Relaxed structures from a DFT study of Ti on Al's site at the threading screw (c-type) dislocation in AlN (P63mc)

They can include metastable forms and reference structures, such as a clean host or a free molecule. Learned potentials proposed many of the starting structures, and made any amorphous part.

The defect in the dipole's cell (Al335N336Ti, charge -1), relaxed in r2SCAN:
672
Lattice="17.0646 -18.8737 2.4891 20.2065 18.8737 -2.4891 0 0 9.9566" pbc="T T T"
N 26.64 11.678 -1.417
N 15.819 14.353 -1.367
N 17.37 11.678 -1.348
N 20.452 11.695 -1.217
N 23.548 11.693 -1.239
N 18.896 14.413 -1.136
N 21.997 14.405 -1.069
Al 14.234 9.883 -1.027
Al 26.671 9.873 -0.867
Al 15.787 12.564 -0.856
Al 15.804 7.219 -0.819
Al 17.349 9.891 -0.773
N 20.436 17.114 -0.837
Al 25.123 7.18 -0.726
Al 20.45 9.892 -0.655
Al 23.56 9.886 -0.686
Al 25.114 12.576 -0.679
Al 18.902 7.192 -0.638
Al 22.011 7.19 -0.604
Al 18.889 12.596 -0.646
Al 22 12.587 -0.586
Al 17.315 15.297 -0.574
Al 17.352 4.503 -0.541
Al 23.579 4.491 -0.476
Al 20.458 4.497 -0.44
Al 20.436 15.285 -0.423
Al 28.406 1.514 -0.171
Al 18.909 1.808 -0.205
Al 22.021 1.804 -0.18
N 31.247 1.932 -0.153
N 4.915 4.505 -0.118
Al 17.322 -0.88 0.116
Al 1.795 0.886 0.059
Al 4.892 0.881 0.075
Al 35.954 0.888 0.081
N 7.98 4.608 0.094
Al 14.127 -0.923 0.212
Al 23.547 -0.883 0.171
Al 7.935 0.924 0.245
Al 32.76 0.962 0.159
N 9.332 2.068 0.169
N 32.836 4.545 0.159
Al 26.617 -0.923 0.383
N 9.597 7.196 0.405
Al 15.773 -3.579 0.506
Al 6.451 3.591 0.474
N 11.153 9.876 0.549
N 11.067 -4.5 0.603
Al 25.092 -3.597 0.573
N 11.158 4.495 0.592
N 29.782 -4.536 0.662
Al 29.663 -1.162 0.652
Al 11.062 1.492 0.672
N 29.673 4.494 0.683
Al 12.668 -3.529 0.83
Al 31.318 3.547 0.834
Al 7.977 6.341 0.808
N 12.71 7.193 0.763
Al 26.61 -6.347 0.912
Al 9.446 3.764 0.881
N 28.182 7.196 0.892
N 14.26 9.885 0.874
Al 28.123 -3.74 0.996
N 31.422 -1.885 0.984
N 12.872 1.955 1.046
N 26.631 9.878 1.032
N 15.807 12.592 1.04
N 7.973 -4.489 1.054
N 14.282 4.547 1.106
N 15.818 7.203 1.081
N 17.361 9.896 1.126
Al 11.13 -6.287 1.18
N 9.554 -1.744 1.218
N 26.587 4.515 1.168
Al 11.118 6.296 1.17
N 25.072 7.199 1.169
N 20.448 9.898 1.246
N 23.537 9.9 1.214
N 25.087 12.596 1.223
Al 9.571 -8.996 1.32
Al 29.743 -6.312 1.265
N 4.894 -4.477 1.337
Al 29.777 6.273 1.275
N 18.901 7.182 1.262
N 21.992 7.187 1.298
Al 12.674 8.99 1.318
N 18.901 12.612 1.254
N 21.993 12.605 1.314
N 17.347 15.326 1.32
N 17.347 4.47 1.359
N 23.533 4.48 1.425
Al 9.56 -3.625 1.511
N 6.422 -1.777 1.519
N 34.377 -1.726 1.548
N 20.441 4.473 1.462
Al 28.221 8.979 1.473
Al 14.228 11.68 1.458
N 20.444 15.309 1.476
Al 8.012 -6.305 1.551
Al 31.287 -3.613 1.551
N 3.34 -1.769 1.648
N 15.771 1.745 1.595
N 25.003 1.772 1.648
N 27.947 1.834 1.624
Al 12.705 3.675 1.564
Al 14.238 6.339 1.58
Al 15.789 9.002 1.618
N 18.878 1.767 1.696
N 21.97 1.769 1.722
Al 28.152 3.67 1.683
Al 26.649 6.313 1.664
Al 25.1 8.989 1.729
Al 17.336 11.691 1.728
Al 26.648 11.65 1.666
Al 15.767 14.39 1.681
Al 17.337 6.295 1.822
Al 18.892 8.99 1.8
Al 21.997 8.993 1.841
Al 23.547 11.687 1.839
Al 6.461 -3.613 1.909
Al 15.775 3.604 1.928
Al 20.445 6.294 1.93
Al 23.552 6.298 1.888
Al 20.438 11.693 1.859
Al 18.869 14.397 1.94
N 17.309 -0.931 2.012
N 20.434 -0.925 2.016
N 1.797 0.927 1.959
N 4.898 0.928 1.98
N 35.951 0.941 1.975
Al 25.1 3.61 2.017
Al 21.989 14.384 2.007
Al 3.347 -3.6 2.059
N 14.101 -0.977 2.132
N 23.546 -0.931 2.078
Al 32.756 -0.89 2.143
N 7.941 0.936 2.109
N 32.749 1.025 2.078
Al 18.886 3.6 2.097
Al 21.994 3.601 2.126
Al 7.877 -0.891 2.218
Al 10.671 -0.731 2.196
Al 29.227 0.596 2.22
Al 14.138 0.944 2.199
Al 20.422 17.076 2.238
N 18.872 -14.371 2.31
N 18.877 -3.609 2.281
N 21.992 -3.612 2.311
Al 1.782 -0.907 2.346
Al 4.882 -0.913 2.321
N 26.632 -0.939 2.256
Al 35.93 -0.898 2.32
N 15.753 -14.359 2.386
N 15.757 -3.616 2.402
Al 17.319 0.909 2.357
Al 20.427 0.91 2.404
Al 23.505 0.913 2.425
Al 26.459 0.904 2.385
N 10.966 0.985 2.427
N 6.471 3.617 2.379
N 17.32 -11.679 2.5
N 20.429 -11.677 2.479
N 18.878 -8.985 2.521
N 17.323 -6.294 2.501
N 20.434 -6.293 2.456
N 25.102 -3.623 2.477
N 23.523 -11.652 2.606
N 15.771 -8.992 2.628
N 21.983 -8.978 2.561
N 23.546 -6.303 2.56
N 14.206 -11.659 2.672
N 25.099 -9.004 2.745
N 14.21 -6.335 2.695
N 12.64 -3.68 2.735
Al 15.748 -1.767 2.744
Al 18.878 -1.78 2.69
Al 21.99 -1.783 2.723
Al 3.347 1.781 2.654
Al 34.394 1.791 2.71
N 9.552 3.688 2.741
N 31.297 3.73 2.73
N 8.023 6.318 2.708
Al 17.314 -15.29 2.842
Al 20.418 -15.296 2.838
N 26.646 -6.34 2.81
N 29.737 -1.097 2.758
Al 6.43 1.781 2.765
N 12.641 -8.985 2.881
Al 20.434 -4.477 2.937
N 28.182 -3.708 2.872
Al 25.094 -1.787 2.867
Al 14.206 -15.279 2.984
Al 18.875 -12.595 3.019
N 11.07 -11.671 2.984
Al 17.333 -4.476 2.981
Al 23.534 -4.484 3.035
Al 9.491 1.842 3.042
Al 4.905 4.481 2.958
Al 15.774 -12.588 3.111
Al 21.968 -12.59 3.075
Al 17.335 -9.894 3.139
Al 20.427 -9.887 3.109
Al 18.884 -7.182 3.08
Al 21.978 -7.178 3.114
N 11.083 -6.299 3.081
N 11.159 6.269 3.071
Al 23.513 -9.877 3.23
N 9.531 -8.985 3.218
Al 15.793 -7.2 3.197
N 29.777 -6.307 3.166
Al 14.245 -4.536 3.184
Al 28.199 -1.879 3.24
Al 31.371 1.98 3.245
Al 7.975 4.515 3.225
Al 32.896 4.552 3.206
N 29.741 6.325 3.174
N 12.709 8.963 3.219
Al 14.232 -9.882 3.316
Al 25.069 -7.207 3.296
Al 26.6 -4.536 3.318
Al 12.73 -1.958 3.322
Al 12.673 -12.57 3.352
N 9.421 -3.727 3.381
N 28.19 8.996 3.374
N 14.266 11.662 3.357
Al 26.632 -9.887 3.481
Al 12.679 -7.2 3.477
N 7.953 -6.33 3.451
N 31.313 -3.559 3.454
N 12.675 3.518 3.463
N 28.083 3.801 3.542
N 14.253 6.267 3.475
Al 9.564 7.184 3.476
N 15.812 8.97 3.517
Al 11.12 -9.896 3.618
Al 28.186 -7.2 3.592
N 26.6 6.348 3.567
N 25.075 9.002 3.63
Al 11.122 9.877 3.629
N 17.369 11.673 3.625
N 26.631 11.672 3.567
N 15.842 14.36 3.569
Al 11.1 -4.512 3.668
Al 29.73 -4.516 3.748
Al 11.074 4.489 3.689
N 17.352 6.265 3.721
N 18.907 8.974 3.7
N 21.994 8.986 3.743
N 23.542 11.702 3.74
Al 9.565 -7.209 3.837
N 6.423 -3.578 3.819
N 10.963 -1.381 3.798
N 29.644 1.406 3.751
N 15.792 3.56 3.819
Al 29.77 4.537 3.75
N 20.447 6.273 3.83
N 23.534 6.282 3.792
N 20.451 11.695 3.761
N 18.9 14.405 3.843
N 25.081 3.585 3.928
Al 12.664 7.184 3.853
N 22 14.408 3.91
N 3.333 -3.572 3.959
N 18.892 3.572 3.996
N 21.988 3.574 4.026
Al 28.221 7.203 3.962
Al 14.228 9.878 3.953
Al 31.096 -1.747 4.115
N 7.9 -0.873 4.065
N 32.78 -0.83 4.059
N 14.134 0.865 4.115
Al 26.661 9.877 4.115
Al 15.792 12.569 4.108
N 20.45 17.112 4.14
Al 7.961 -4.596 4.169
Al 9.284 -2.058 4.204
N 1.785 -0.877 4.245
N 4.875 -0.879 4.221
N 35.942 -0.867 4.215
N 17.317 0.876 4.25
N 26.545 0.872 4.231
Al 27.973 2.058 4.237
Al 14.203 4.485 4.159
Al 15.78 7.188 4.158
Al 17.341 9.882 4.203
N 20.433 0.881 4.304
N 23.525 0.883 4.328
Al 12.474 1.767 4.277
Al 26.616 4.61 4.298
Al 18.888 7.188 4.338
Al 25.091 7.224 4.258
Al 20.443 9.892 4.323
Al 23.548 9.901 4.294
Al 18.888 12.59 4.332
Al 25.111 12.583 4.3
Al 4.892 -4.503 4.415
Al 17.32 4.493 4.434
Al 21.996 7.196 4.376
Al 21.997 12.592 4.393
Al 17.326 15.287 4.407
Al 20.44 4.498 4.538
Al 23.548 4.504 4.5
N 15.814 -1.822 4.639
N 18.904 -1.808 4.59
N 22.017 -1.809 4.624
Al 34.326 -1.779 4.596
N 3.385 1.81 4.554
Al 15.716 1.802 4.615
N 34.492 1.855 4.597
Al 20.441 15.284 4.554
N 17.316 -15.253 4.741
N 20.427 -15.262 4.738
Al 3.333 -1.807 4.732
Al 6.424 -1.812 4.655
N 6.519 1.804 4.667
N 20.449 -4.495 4.838
N 25.151 -1.813 4.769
Al 18.87 1.808 4.767
Al 21.984 1.812 4.81
Al 25.08 1.82 4.787
N 14.201 -15.228 4.879
N 18.88 -12.574 4.919
N 17.339 -4.502 4.881
N 23.566 -4.503 4.939
N 9.701 1.848 4.9
N 4.942 4.496 4.86
N 15.767 -12.56 5.011
N 21.986 -12.574 4.976
N 17.334 -9.888 5.039
N 20.438 -9.882 5.01
N 18.889 -7.19 4.98
N 21.997 -7.188 5.015
Al 1.82 0.886 5.037
Al 36.004 0.894 5.048
Al 17.307 -17.086 5.139
N 23.541 -9.883 5.129
N 15.794 -7.218 5.095
N 14.271 -4.608 5.08
N 28.312 -1.849 5.145
Al 17.357 -0.881 5.084
Al 20.455 -0.882 5.093
Al 4.932 0.878 5.065
N 31.645 2.169 5.061
N 8.06 4.507 5.115
N 32.941 4.663 5.099
N 12.659 -12.511 5.241
N 14.216 -9.861 5.214
N 25.102 -7.216 5.193
N 26.661 -4.543 5.207
N 12.916 -2.07 5.154
Al 14.311 -0.927 5.237
Al 23.568 -0.879 5.152
Al 8.127 0.917 5.174
Al 32.982 0.969 5.185
Al 26.718 -0.878 5.306
Al 18.873 -14.394 5.388
N 26.665 -9.9 5.38
N 12.652 -7.195 5.379
Al 18.897 -3.575 5.36
Al 21.999 -3.577 5.389
N 9.611 7.183 5.374
Al 15.773 -14.385 5.466
N 11.093 -9.873 5.518
N 28.226 -7.218 5.491
Al 20.439 -6.275 5.534
Al 15.798 -3.593 5.468
Al 29.97 1.516 5.54
Al 6.477 3.574 5.468
N 11.155 9.866 5.527
Al 17.335 -11.692 5.578
Al 20.427 -11.688 5.557
Al 18.887 -8.983 5.599
Al 21.978 -8.978 5.642
Al 17.346 -6.282 5.575
Al 23.539 -6.282 5.64
N 11.089 -4.496 5.568
N 29.797 -4.534 5.642
Al 25.101 -3.581 5.564
N 11.182 4.491 5.583
N 29.761 4.526 5.639
Al 14.239 -11.663 5.746
Al 23.512 -11.677 5.693
Al 15.8 -8.996 5.708
N 9.537 -7.194 5.738
Al 11.183 -1.502 5.651
N 12.707 7.18 5.75
Al 25.079 -8.998 5.824
Al 14.271 -6.344 5.788
Al 9.581 3.52 5.803
Al 8.018 6.285 5.779
Al 26.632 -6.314 5.884
Al 12.801 -3.768 5.865
Al 28.182 -3.603 5.903
Al 31.477 3.804 5.87
N 28.192 7.205 5.864
N 14.262 9.871 5.852
Al 12.681 -8.988 5.959
N 9.372 -1.959 6.017
N 14.273 4.48 6.042
N 26.644 9.899 6.015
N 15.838 12.545 6.01
Al 11.129 -11.669 6.068
Al 11.129 -6.299 6.145
N 7.962 -4.55 6.074
N 31.357 -1.818 6.118
N 28.165 1.902 6.091
N 15.814 7.182 6.054
N 17.368 9.875 6.102
N 12.691 1.735 6.21
N 26.636 4.528 6.197
Al 11.116 6.276 6.16
N 18.907 7.176 6.24
N 25.088 7.202 6.159
N 20.454 9.893 6.225
N 23.545 9.902 6.195
N 18.911 12.601 6.234
N 25.1 12.607 6.199
Al 9.574 -8.99 6.296
Al 29.737 -6.305 6.254
N 4.894 -4.469 6.316
N 17.351 4.473 6.337
Al 29.786 6.292 6.255
N 22 7.183 6.277
Al 12.676 8.978 6.297
N 22.002 12.605 6.293
N 17.367 15.307 6.316
N 20.455 4.47 6.44
N 23.557 4.468 6.402
Al 14.237 11.666 6.429
Al 9.539 -3.68 6.537
Al 31.316 -3.651 6.497
N 34.412 -1.756 6.499
N 15.825 1.773 6.519
Al 12.686 3.616 6.498
Al 14.234 6.296 6.534
Al 28.229 8.989 6.451
N 20.46 15.307 6.454
Al 8.007 -6.341 6.553
N 3.357 -1.765 6.634
N 6.472 -1.748 6.551
Al 28.228 3.624 6.638
Al 15.79 8.986 6.592
Al 26.672 11.683 6.644
Ti 29.762 -0.964 6.739
N 18.907 1.77 6.668
N 22.02 1.768 6.709
N 25.164 1.751 6.684
Al 26.673 6.324 6.67
Al 25.112 8.998 6.712
Al 17.354 11.663 6.708
Al 15.823 14.307 6.69
Al 17.341 6.294 6.801
Al 18.9 8.982 6.779
Al 22.005 8.99 6.82
Al 20.449 11.688 6.838
Al 23.56 11.691 6.817
Al 6.467 -3.606 6.889
N 1.83 0.928 6.938
Al 15.785 3.608 6.905
Al 20.453 6.291 6.909
Al 23.564 6.292 6.867
Al 18.892 14.387 6.92
N 17.347 -17.052 7.036
Al 3.351 -3.596 7.041
N 17.355 -0.929 6.99
N 20.462 -0.923 6.994
N 23.586 -0.928 7.048
N 4.945 0.93 6.96
N 36.015 0.943 6.951
N 33.015 0.974 7.037
Al 25.136 3.607 7.009
Al 22.004 14.385 6.986
N 14.306 -0.942 7.102
Al 32.878 -0.857 7.133
N 30.292 0.689 7.089
N 8.151 0.974 7.094
Al 18.898 3.601 7.073
Al 22.014 3.6 7.111
Al 8.103 -0.947 7.162
N 26.785 -0.946 7.227
Al 11.582 0.712 7.186
Al 14.373 0.884 7.213
Al 20.446 17.076 7.217
N 18.89 -14.37 7.288
N 18.893 -3.608 7.261
N 22.005 -3.609 7.289
Al 1.798 -0.906 7.324
Al 4.92 -0.91 7.304
Al 35.952 -0.897 7.29
Al 17.364 0.912 7.332
Al 26.834 0.988 7.343
N 15.784 -14.348 7.365
N 20.442 -6.294 7.434
N 15.78 -3.618 7.375
N 11.275 -1.003 7.413
Al 20.464 0.912 7.382
Al 23.594 0.914 7.398
N 6.494 3.614 7.364
N 17.334 -11.673 7.478
N 20.442 -11.681 7.458
N 18.886 -8.985 7.5
N 21.993 -8.987 7.541
N 17.334 -6.295 7.477
N 23.553 -6.301 7.54
N 25.119 -3.613 7.462
N 23.548 -11.684 7.589
N 14.236 -11.62 7.646
N 15.783 -8.979 7.608
Al 3.377 1.782 7.629
N 25.101 -9.016 7.721
N 14.227 -6.319 7.688
N 12.696 -3.695 7.725
Al 18.907 -1.778 7.672
Al 22.018 -1.777 7.7
Al 6.503 1.764 7.701
Al 34.484 1.8 7.733
N 9.61 3.674 7.708
N 31.337 3.682 7.713
N 8.036 6.329 7.671
Al 17.335 -15.289 7.821
Al 20.436 -15.297 7.816
N 26.646 -6.366 7.776
N 28.188 -3.753 7.794
Al 15.82 -1.784 7.765
Al 25.143 -1.757 7.816
N 12.648 -8.971 7.86
Al 20.445 -4.476 7.916
Al 4.917 4.475 7.939
Al 14.241 -15.263 7.952
Al 18.885 -12.595 7.998
N 11.092 -11.648 7.973
N 11.088 -6.273 8.047
Al 17.347 -4.48 7.957
Al 23.544 -4.478 8.016
Al 12.756 -1.851 8.033
Al 31.439 1.815 7.963
Al 15.788 -12.577 8.086
Al 21.981 -12.601 8.057
Al 17.342 -9.89 8.119
Al 20.434 -9.891 8.088
Al 18.891 -7.183 8.059
Al 21.984 -7.182 8.093
N 11.163 6.291 8.062
Al 23.523 -9.898 8.207
N 9.537 -8.965 8.197
Al 15.805 -7.192 8.184
N 29.777 -6.325 8.152
Al 14.274 -4.519 8.212
Al 8.003 4.529 8.154
Al 32.903 4.513 8.227
N 29.735 6.25 8.157
N 12.713 8.975 8.197
Al 12.719 -12.505 8.343
Al 14.245 -9.859 8.298
Al 25.069 -7.221 8.271
Al 26.604 -4.574 8.271
Al 9.521 1.951 8.293
N 14.27 11.661 8.329
N 7.994 -6.271 8.448
N 31.418 -3.731 8.38
N 9.571 -3.526 8.435
Al 28.07 -2.037 8.396
N 12.827 3.72 8.367
N 14.294 6.323 8.435
N 28.195 8.97 8.352
Al 26.634 -9.901 8.457
Al 12.683 -7.186 8.452
N 29.814 -1.419 8.534
N 28.204 3.426 8.546
Al 9.566 7.188 8.46
N 15.824 8.988 8.492
Al 11.125 -9.877 8.601
Al 28.186 -7.212 8.574
Al 11.147 4.505 8.649
N 26.65 6.256 8.562
N 25.094 8.976 8.609
Al 11.122 9.874 8.607
Al 11.171 -4.496 8.666
Al 29.757 -4.526 8.717
Al 29.788 4.425 8.742
N 17.366 6.275 8.703
N 18.913 8.976 8.68
N 22.001 8.982 8.721
Al 9.581 -7.189 8.829
N 6.454 -3.563 8.78
N 11.287 1.37 8.78
N 15.824 3.574 8.815
N 20.458 6.272 8.809
N 23.549 6.267 8.765
Al 12.682 7.199 8.819
N 3.353 -3.571 8.94
N 25.102 3.553 8.898
N 32.913 -0.851 8.994
N 18.913 3.572 8.972
N 22.008 3.571 9.008
Al 28.236 7.17 8.952
Al 8.04 -4.49 9.128
Al 31.483 -2.005 9.114
N 8.109 -0.867 9.077
N 14.351 0.867 9.06
Al 9.763 -1.773 9.24
N 1.807 -0.877 9.224
N 4.928 -0.877 9.197
N 35.975 -0.867 9.192
N 17.374 0.877 9.23
Al 12.964 2.051 9.191
Al 26.718 4.446 9.239
Al 14.284 4.591 9.158
N 26.732 0.826 9.272
N 20.462 0.879 9.279
N 23.571 0.868 9.288
Al 4.921 -4.492 9.391
N 3.352 1.811 9.528
Al 6.525 -1.804 9.572
N 18.879 -1.806 9.573
N 22 -1.81 9.6
Al 34.392 -1.781 9.599
N 6.438 1.821 9.597
N 34.393 1.828 9.636
N 17.332 -15.251 9.723
N 20.441 -15.261 9.715
Al 3.367 -1.804 9.703
N 15.739 -1.807 9.666
N 25.102 -1.827 9.717
Al 15.822 1.808 9.656
Al 25.162 1.792 9.708
N 20.437 -4.495 9.816
N 14.225 -15.231 9.858
N 18.882 -12.57 9.898
N 17.315 -4.494 9.86
N 23.551 -4.509 9.916
N 12.558 -1.855 9.891
N 15.771 -12.554 9.987
N 21.99 -12.579 9.956
N 17.326 -9.878 10.019
N 20.435 -9.882 9.988
N 18.879 -7.185 9.96
N 21.989 -7.19 9.992
Al 17.341 -17.085 10.122
N 23.536 -9.887 10.104
N 15.768 -7.19 10.081
N 14.193 -4.513 10.102
Al 20.441 -0.883 10.071
N 12.665 -12.54 10.239
N 14.21 -9.863 10.197
N 25.087 -7.235 10.17
N 26.624 -4.609 10.17
N 28.023 -2.072 10.217
N 12.636 -7.192 10.35
Al 18.882 -3.575 10.338
Al 15.783 -14.377 10.441
Al 18.883 -14.391 10.366
N 26.663 -9.9 10.359
Al 21.99 -3.578 10.367
Al 20.429 -11.689 10.535
N 11.087 -9.89 10.499
N 28.219 -7.224 10.476
Al 20.432 -6.274 10.512
Al 17.334 -11.685 10.556
Al 18.883 -8.98 10.578
Al 21.976 -8.979 10.617
Al 17.333 -6.275 10.558
Al 23.532 -6.287 10.616
Al 14.239 -11.669 10.733
Al 23.517 -11.68 10.663
Al 15.788 -8.982 10.689
N 9.539 -7.194 10.726
Al 25.071 -9.008 10.802
Al 14.228 -6.294 10.76
Al 12.673 -8.988 10.938
Al 11.118 -11.699 11.044
N 17.309 -17.057 12.022
